Computed values

With HSE06+rVV10 on r2SCAN+rVV10 geometries, we obtain for Ir adatom on free-standing graphene with a divacancy (remark: the same calculation in r2SCAN+rVV10 missed its lab check) a binding energy (at its deepest site, against the free atom, positive if bound) of 8.46 eV, an energy relative to the free atom (at the transition state for passing through) of -7.76 eV, an energy relative to an adatom on the pristine sheet (at its deepest site) of -7.29 eV and an energy relative to an adatom on the pristine sheet (at the transition state for passing through) of -6.59 eV.
Calculations on single Au atom on S-deficient freestanding monolayer 1T-SnS2, one S atom removed from the top surface with HSE06+rVV10 on r2SCAN+rVV10 geometries (remark: the same calculation in r2SCAN+rVV10 missed its lab check) yield a binding energy (at its deepest site, against the free atom, positive if bound) of 2.86 eV, an energy relative to the free atom (at the transition state for passing through) of -1.45 eV, an energy relative to an adatom on the pristine sheet (at its deepest site) of -1.19 eV and an energy relative to an adatom on the pristine sheet (at the transition state for passing through) of 0.22 eV.
Calculations on free-standing monolayer 1H-MoS2 with one Re_Mo substitutional defect and one adsorbed Ta atom with rev-vdW-DF2 on r2SCAN+rVV10 geometries (remark: the same calculation in r2SCAN+rVV10 missed its lab check; a lower state that displaces an atom of the sheet isn't counted) yield a binding energy (at its deepest site, against the free atom, positive if bound) of 6.00 eV and an energy relative to an adatom on the pristine sheet (at its deepest site) of -2.83 eV.
With rev-vdW-DF2 on r2SCAN+rVV10 geometries, we obtain for one Ni atom on free-standing monolayer 1T-HfSe2 with two Se vacancies, one in each face and as close as they can be (remark: the same calculation in r2SCAN+rVV10 missed its lab check; the empty opening is metastable) a binding energy (at its deepest site, against the free atom, positive if bound) of 5.39 eV, an energy relative to the free atom (at the transition state for passing through) of -4.45 eV, an energy relative to an adatom on the pristine sheet (at its deepest site) of -1.13 eV and an energy relative to an adatom on the pristine sheet (at the transition state for passing through) of -0.19 eV.